Simulation summary

formula	space group	case	theory	remark	result
Ta5N6	P6_3/mcm	ε_[11-20] = +0.8%, uniaxial	PBE	doubtful	electronic DOS in a window of about ±0.4 eV centered on the Fermi energy 0.281 states/eV per atom
CuAlW2O8	P2	-	PBEsol	doubtful	CBM effective mass 2.20 m_e
As2Te3	-	sheet, -0.75% uniaxial strain along a shortest lattice vector	PET-MAD-S 1.6+D3(BJ) (machine-learned potential)	without LO-TO splitting	highest Γ-point phonon frequency 212 cm⁻¹
K8Te3Se	Pm-3m	-	PBE	-	static dielectric constant ε0 6.4
Li2ClF	P4/mmm	ε_[100] = +3%, uniaxial	PET-OMAD-S (machine-learned potential)	-	V/N 12.9 Å^3/atom
SnGe	P6_3/mmc	-	PBEsol	-	electronic DOS in a window of about ±0.2 eV centered on the Fermi energy 0.506 states/eV per atom; energy relative to the I-4m2 phase 42.56 meV atom⁻¹
Ge5Si3	P3m1	-	PBE	-	cell parameter a 3.987 Å; unit cell dimension c 13.08 Å; ρ_calc 4.127 g/cc; average nearest-neighbour interatomic distance 2.423 Å; distance from silicon to the closest atom in its first coordination shell 2.358 Å; largest Si–ligand distance in the first coordination shell 2.450 Å
Ru3CN2	Amm2	-	LAK	doubtful: it includes the strain energy of another functional's geometry	enthalpy of formation 0.61 eV atom⁻¹